Computed values

When the B jump along Si(0)-Si(+1)-O (entry 29, Si-Si distance 2.37 Å, Si-O-Si angle 141°) in model A of the Si(001)-SiO2 interface strained by -1.2% is calculated with r2SCAN (VASP, relaxed, arrangements: 3, force limit: 0.01), the ΔEf referenced to the same atom in the Si crystal is 2.81 eV.

When As hopping along Si³⁺-O-Si⁴⁺ in amorphous SiO2 with an oxygen vacancy (across 1: Si-O-Si 115°) at -0.1% strain is calculated with HSE06 (VASP, on relaxed structures, arrangements: 3, cutoff ev: 600, fock grid: Normal, force limit: 0.015), the ΔEf referenced to the same atom in the Si crystal is 2.46 eV.